formula & case & functional & remark & Gibbs free energy barrier at 25 °C (largest rise from the reactants or any preceding minimum) [kJ/mol] \\
\hline
the aqueous cleavage of the Si-Si bond of Si(SiH3)(OH)2-SiH3 (a cluster model of silicon) by water & 3 further explicit waters, in pure water, an alternative to the lowest path found, associative path & LC-ωPBE-D3(BJ)/SMD//B3LYP-D4 & this method missed its lab check & 106.4 \\